Ca$_{2}$TiVO$_{6}$ (space group No. 123) (pressure: 6 GPa) was studied in DFT-HSE06 (remark: doubtful), where its magnetization M equals 0.1 μB/atom. Ba$_{2}$VGe$_{2}$O$_{8}$ (space group No. 100) was studied in DFT-r2SCAN, where its magnetization M equals 0.1 μB/atom. VNb$_{2}$TaO$_{8}$ (space group No. 10) (-1% (100) biaxial strain) was studied in PBE+U (remark: doubtful: the run may have ended in a false, metastable or unconverged electronic or spin state), where its magnetization M equals 0.2 μB/atom. Rb6Ni2O5 (space group P42/mnm) was studied in DFT-r2SCAN, where its magnetization M equals 0.0 μB/atom. Within DFT-PBEsol, LiMg$_{6}$MnO$_{8}$ (space group No. 123) is found to have a magnetization M of 0.2 μB/atom. Within TPSS, double perovskite LiLa$_{2}$RuO$_{6}$ (-1.5% (010) biaxial strain) is found to have a magnetization M of 0.3 μB/atom. Within PBE+U, Cu$_{6}$CoO$_{4}$ (space group No. 137) is found to have a magnetization M of 0.0 μB/atom. Mn$_{2}$SSe (space group No. 187) was studied in DFT-PBEsol, where its magnetization M equals 0.0 μB/atom. Within optB88-vdW, Mn$_{2}$Sb$_{2}$O$_{5}$ (space group No. 164) (pressure: 3 GPa) is found to have a magnetization M of 1.1 μB/atom. ZrVS$_{3}$Se (space group No. 156) was studied in DFT (LDA), where its magnetization M equals 0.2 μB/atom. Within PBE+D2, RuCoPdNi (space group Pmmm) (on the lattice of FeCoPdNi) is found to have a magnetization M of 0.9 μB/atom. MnFeNi$_{4}$Pd$_{2}$ (space group No. 115) was studied in RPBE, where its magnetization M equals 1.2 μB/atom. Within DFT-PBE, FePd$_{2}$Pt (space group No. 47) is found to have a magnetization M of 1.0 μB/atom. Within DFT (LDA), CoNi2Cu (space group C2/m) (-2% biaxial strain in the (001) plane) is found to have a magnetization M of 0.7 μB/atom. Fe$_{3}$CoB$_{4}$ (space group No. 44) (+1% uniaxial deformation along [100]) was studied in DFT-PBEsol, where its magnetization M equals 0.5 μB/atom. CuNi$_{2}$O$_{3}$ (space group No. 139) was studied in DFT-PBE, where its magnetization M equals 0.6 μB/atom. Within PBE+U, Sr2NiSn3O9 (space group Fmm2) is found to have a magnetization M of 0.1 μB/atom. CeRhIn$_{5}$ (space group No. 123) was studied in DFT-PBEsol, where its magnetization M equals 0.1 μB/atom. Fe$_{9}$PtNi$_{2}$ (space group No. 123) was studied in r2SCAN+rVV10, where its magnetization M equals 2.3 μB/atom. Within DFT-r2SCAN, LuCo$_{2}$F$_{8}$ (space group No. 121) is found to have a magnetization M of 0.0 μB/atom. BaMn$_{2}$As$_{2}$ (space group No. 139) was studied in DFT-r2SCAN, where its magnetization M equals 0.0 μB/atom. Within LAK, MnFeGe (space group No. 194) is found to have a magnetization M of 1.8 μB/atom. Within DFT-HSE06, a sheet of VSnSe4 (remark: doubtful) is found to have a magnetization M of 0.2 μB/atom. Cr$_{3}$AgO$_{6}$ (space group No. 12) was studied in PBE+U, where its magnetization M equals 0.7 μB/atom. Within DFT-PBEsol, Hf2Nb2CrN5 (space group I4/mmm) is found to have a magnetization M of 0.2 μB/atom. Fe$_{2}$PtNi$_{5}$ (space group No. 123) was studied in AM05, where its magnetization M equals 1.2 μB/atom. TiTa2NbCo8 (space group P3m1) was studied in DFT-PBEsol, where its magnetization M equals 0.3 μB/atom. MnCo4Ni3 (space group P-4m2) was studied in DFT-PBEsol, where its magnetization M equals 1.4 μB/atom. A free-standing 2D crystal of CrGeTe$_{3}$ (biaxial strain ε$_{∥}$ = -1.2%) was studied in DFT (LDA), where its magnetization M equals 0.6 μB/atom. Within rSCAN, Mn2Fe3Pt4Ni3 (space group Amm2) (+3% uniaxial strain along [001]) is found to have a magnetization M of 1.8 μB/atom. Within DFT-PBE, BaNi$_{3}$Tl$_{6}$ (space group No. 63) is found to have a magnetization M of 0.0 μB/atom. A free-standing 2D crystal of CrTe$_{2}$ (in-plane uniaxial ε = +4%, ⊥ shortest lattice translation) was studied in DFT-PBEsol, where its magnetization M equals 0.8 μB/atom.